With ωB97M-V//ωB97X-D3(BJ), we obtain for gaseous HfF2(NH3) (name: amminedifluorohafnium) (remark: the spin-orbit correction may lower a closed shell slightly too much) a Hf(6s) character of the hole left by vertical ionisation of 57 %, a Hf(5d) character of the hole left by vertical ionisation of 32 %, a portion of the vertically ionised orbital falling outside the shells occupied in the free atoms of 6 % and a root-mean-square orbital radius r_rms of the electron removed by vertical ionization of 1.9 Å.
With ωB97M-V//ωB97X-D3(BJ), we obtain for gaseous Hf(OMe)2 (name: dimethoxohafnium) a Hf(6s) character of the hole left by vertical ionisation of 69 %, a Hf(5d) character of the hole left by vertical ionisation of 25 % and a root-mean-square orbital radius r_rms of the electron removed by vertical ionization of 1.9 Å.
With ωB97M-V//ωB97X-D3(BJ), we obtain for gaseous HfCl2(NH3) (name: amminedichlorohafnium) (remark: spin-contaminated) a Hf(6s) character of the hole left by vertical ionisation of 45 %, a Hf(5d) character of the hole left by vertical ionisation of 44 %, a portion of the vertically ionised orbital falling outside the shells occupied in the free atoms of 6 % and a root-mean-square orbital radius r_rms of the electron removed by vertical ionization of 1.8 Å.
With ωB97M-V//ωB97X-D3(BJ), we obtain for gaseous HfCl(OH) (name: chloro(hydroxo)hafnium) (remark: the spin-orbit correction may lower a closed shell slightly too much) a Hf(6s) character of the hole left by vertical ionisation of 65 %, a Hf(5d) character of the hole left by vertical ionisation of 30 % and a root-mean-square orbital radius r_rms of the electron removed by vertical ionization of 1.8 Å.
With ωB97M-V//ωB97X-D3(BJ), we obtain for gaseous Hf(NEtMe)2 (name: bis(ethylmethylamido)hafnium) a Hf(6s) character of the hole left by vertical ionisation of 60 %, a Hf(5d) character of the hole left by vertical ionisation of 32 %, a portion of the vertically ionised orbital falling outside the shells occupied in the free atoms of 4 % and a root-mean-square orbital radius r_rms of the electron removed by vertical ionization of 1.9 Å.
With ωB97M-V//ωB97X-D3(BJ), we obtain for gaseous HfMeCl (name: chloro(methyl)hafnium) a Hf(6s) character of the hole left by vertical ionisation of 54 %, a Hf(5d) character of the hole left by vertical ionisation of 37 %, a portion of the vertically ionised orbital falling outside the shells occupied in the free atoms of 6 % and a root-mean-square orbital radius r_rms of the electron removed by vertical ionization of 1.8 Å.
Calculations on gaseous HfClBr (name: bromochlorohafnium) with ωB97M-V//ωB97X-D3(BJ) (remark: spin-contaminated) yield a Hf(6s) character of the hole left by vertical ionisation of 56 %, a Hf(5d) character of the hole left by vertical ionisation of 40 %, a portion of the vertically ionised orbital falling outside the shells occupied in the free atoms of 5 % and a root-mean-square orbital radius r_rms of the electron removed by vertical ionization of 1.7 Å.